| Formula | System | Functional | Remark | Result |
|---|---|---|---|---|
| gas-phase reaction InMe2(Me-amd) → InMe(Me-amd) + Me | Me-amd: N,N'-dimethylacetamidinato | PBE0-D3(BJ) | - | In-C bond length to the leaving ligand in the reactant 2.154 Å; total Wiberg-Mayer bond index to the leaving ligand 0.84; relaxed force constant of the bond that breaks 191 N/m; Bader fragment charge of the leaving ligand before dissociation -0.40 e; vertical bond dissociation energy, electronic energy only 311 kJ/mol |
| the gas-phase ligand exchange Pt(CH3)2(cod) + SiH2Cl2 → Pt(CH3)(cod)Cl + SiH2ClCH3 | cod: 1,5-cyclooctadiene | ωB97M-V//ωB97X-D3(BJ) | not checked against measurements | 298 K reaction enthalpy -34.5 kJ/mol; reaction free energy ΔG at 100 °C and 1 bar -38.4 kJ/mol; reaction free energy ΔG at 200 °C and 1 bar -39.3 kJ/mol; reaction free energy ΔG at 300 °C and 1 bar -40.1 kJ/mol; reaction free energy ΔG at 400 °C and 1 bar -40.9 kJ/mol |
| zircon-type hafnium silicate | Si vacancy, charge -2, spin 1, about C2 symmetry, nucleus: O with 2 Hf at 1.93 to 1.98 Å, 2.58 Å from the atom with the most spin, mean of 2 alike | PBEsol on HSE06 geometries | this charge is never the stable one | isotropic part of the ¹⁷O hyperfine tensor -10.6 MHz; ¹⁷O axial hyperfine parameter b with A∥ = a + 2b -5.74 MHz; oxygen-17 quadrupole coupling constant (QCC) 1.00 MHz; Voronoi atomic spin population ρ 0.099 electrons |
| isolated TiO2(112) slab of 6 cation layers cleaved from bulk anatase (I41/amd) | 1 O removed per 29 Å² of each surface, with 2 F added in place of each | HSE06 on r²SCAN+rVV10 geometries | not checked against measurements | γ_surf (mean of both faces, relative to the crystal and free HF and H2O at 0 K) 0.1 J m-2; reaction energy relative to the bare film per O replaced by 2 F, consuming HF and releasing H2O (negative if favorable) -1.466 eV; magnitude of the vacuum potential step across the slab 0.01 eV; IP − IP_bare (each from the bulk valence band edge and averaged over both faces) 0.65 eV |
| Si0.25Ge0.75(001)-2×1:H (termination intact outside the reaction site) | band of the Si-Ge stretch of GeH3 bonded to Si (mixed with the motion of the slab's own bonds; 2 modes per cell) at the reacting site after the step Ge2H6(g) → GeH3* + GeH3* (at the two atoms of one dimer (bare Si and bare Si)), 2.5 nm² surface cell | r²SCAN+rVV10 | the product may have lower forms | harmonic freq. (intensity-weighted avg.) 414 1/cm |
| parallel-plate capacitor of wurtzite-type Al0.67Sc0.33N(0001) with both Pt(111) plates grounded | 8 cation planes thick, ordered alloy with zigzag chains of the rarer cation, fcc Pt strained to fit the film, abrupt single-domain model, with 2/3 N added for each outermost cation at its top interface, polarized toward the top interface, planes counted from the interface that the polarization points away from | r²SCAN+rVV10 | not checked against measurements | cation–anion polar displacement along the film normal in cation plane 7 0.52 Å; cation–anion polar displacement along the film normal in cation plane 8 0.56 Å |
| pristine W(110) | reaction [S]* + Mo(PhEt)2 → [S]Mo(PhEt)* + PhEt (Mo(PhEt)2 = bis(ethylbenzene)molybdenum) at a full inhibitor layer of butanethiol (bound by BuSH → C4H9* + S* + ½ H2; 2.7 per nm²), lateral cell area 1.48 nm², under 10 Pa of gas | transition-state theory on rev-vdW-DF2//r²SCAN+rVV10 | not checked against measurements; from a constrained structure, not a true saddle; with estimated vibrations | log10 k_fwd (k_fwd in s⁻¹, adsorbed reactant) at 250 °C -9.6 |
| [Fe(C6H5N3)(H2O)5]3+ = [Fe(C6H5N3)(OH)(H2O)4]2+ + H+ (aqueous) | ligand, in any protonation state: benzotriazole | PBE0-D3(BJ)/SMD//B3LYP-D4 with no outer waters and a literature proton hydration energy | the same calculation in ωB97M-V/SMD missed its lab check; the method's mean absolute error on like measurements is 4.1 log units | pKa (25 °C) -5.8 |